Calculated properties

At the r²SCAN+rVV10 level, a C atom (in C9H17N2O3Ti; bonded to H and 2 C; C-C 1.34 to 1.47 Å) of the adsorbed product of the step O-Ti(C5H5)(NMe2)2* + O3 → O-Ti(NMe2)2(C5H5O3)* (earlier: TiCp(NMe2)3 binds at O-H and loses NMe2 as HNMe2) on α-cristobalite SiO2(101) with 4.9 single silanols per nm² (coverage 0.61 per nm²) (remark: the product may have lower forms) shows a length of the C–H bond of 1.08 Å and a perpendicular height above the outermost heavy atom of the adsorbate-free substrate of 3.4 Å.
According to r²SCAN with HSE06 band edges, an iron interstitial defect in Hf1 O2 [Pca2$_1$] (remark: a lower state may be missing; the carriers may be the host's own; a charge may not be stable) has a highest stable charge q of 5 e.